CoPdAu2In (space group #156), +2% uniaxial strain parallel to [0001] by GGA-PBEsol → atomic volume 18 Å3/atom
CuAu-ordered GaP0.5As0.5, +2% (001) biaxial strain, out-of-plane dimension fixed by PET-OMat-S (machine-learned potential) → strain energy 8.055 meV atom⁻¹, average in-plane stress (tensile positive) 2.794 GPa
Fe2TeSeS2 (space group #6), +3% equibiaxial strain in (100) by r²SCAN → strain energy 22.82 meV atom⁻¹, average in-plane stress (tensile positive) 7.253 GPa
CuSi2 (space group #225) by DFT-LDA → ΔEf 0.1 eV/atom
BaAlBr6 (space group #225) by GGA-PBEsol → electronic DOS in a window of about ±0.2 eV centered on the Fermi energy 1.291 states/eV per atom
Ge6SSe2Te3 (space group #12), under an applied pressure of 0.5 GPa by r²SCAN → calculated electronic band gap 0.2 eV
Rb2ZnHgF6 (space group Fm-3m) by GGA-PBEsol → bulk modulus B0 68 GPa
C4H20B4Cl2N2O6 (space group #2), +0.8% uniaxial strain parallel to [010] by rVV10 (remark: doubtful) → hole effective mass mh* harmonically averaged over directions 6.582 m_0